Calculations on an interstitial F atom in the subsurface layers of the Ni/Si-terminated NiSi(010) slab (axes b < a < c, 1.7 F atoms/nm², most stable site up to 2.15 Å deep) with RPBE on rescaled rev-vdW-DF2 geometries (remark: the same calculation in rev-vdW-DF2 missed its lab check on pure metals; metastable, as a structure with a displaced host atom lies lower) yield a solution energy E_sol of F relative to HF(g) − ½ H₂(g) (E_sol < 0 exothermic) of 2.67 eV and an energy referenced to fluorine adsorbed on the surface of 4.05 eV.
With BEEF-vdW on rescaled rev-vdW-DF2 geometries, we obtain for subsurface interstitial O under the Si/Ti-terminated C54-TiSi2(131) surface (axes a < b < c, 1.4 O atoms/nm², most stable site 2.15 to 4.3 Å deep) (remark: the same calculation in rev-vdW-DF2 missed its lab check on pure metals) an absorption energy (O referenced to gas-phase H₂O − H₂, negative = exothermic) of 1.18 eV and an energy referenced to oxygen adsorbed on the surface of 2.99 eV.
Calculations on subsurface interstitial Cl under the W(100) surface (1.2 Cl atoms/nm², most stable site 2.15 to 4.3 Å deep) with BEEF-vdW on rescaled rev-vdW-DF2 geometries (remark: the same calculation in rev-vdW-DF2 missed its lab check on pure metals) yield a solution energy E_sol of Cl relative to HCl(g) − ½ H₂(g) (E_sol < 0 exothermic) of 8.64 eV and an energy referenced to chlorine adsorbed on the surface of 10.89 eV.
Calculations on δ-Ni₂Si(100), Ni termination, with C in a subsurface interstitial site (axes b < a < c, 1.9 C atoms/nm², most stable site up to 2.15 Å deep) with rev-vdW-DF2 (remark: this method missed its lab check on pure metals; the clean slab may be magnetic) yield an absorption energy (C referenced to gas-phase CH₄ − 2 H₂, negative = exothermic) of 2.84 eV.
With BEEF-vdW on rescaled rev-vdW-DF2 geometries, we obtain for subsurface interstitial H under the ferromagnetic Ni(100) surface (1.8 H atoms/nm², most stable site 2.15 to 4.3 Å deep) a H solution energy relative to half a gas-phase H₂ molecule (negative if exothermic) of 0.29 eV.
With RPBE on rescaled rev-vdW-DF2 geometries, we obtain for subsurface sulfur occupying an interstitial position in Si-terminated NiSi₂(111) (2.0 S atoms/nm², most stable site up to 2.58 Å deep) (remark: the same calculation in rev-vdW-DF2 missed its lab check on pure metals; a host atom moved far off its site; metastable, as a structure with a displaced host atom lies lower) an absorption energy (S referenced to gas-phase H₂S − H₂, negative = exothermic) of 3.25 eV and an energy referenced to sulfur adsorbed on the surface of 3.80 eV.
With BEEF-vdW on rescaled rev-vdW-DF2 geometries, we obtain for subsurface chlorine occupying an interstitial position in Si-terminated TaSi₂(101̄2) (1.0 Cl atoms/nm², most stable site up to 2.15 Å deep) (remark: the same calculation in rev-vdW-DF2 missed its lab check on pure metals; a host atom moved far off its site; metastable, as a structure with a displaced host atom lies over 1 eV lower) a solution energy E_sol of Cl relative to HCl(g) − ½ H₂(g) (E_sol < 0 exothermic) of 5.85 eV.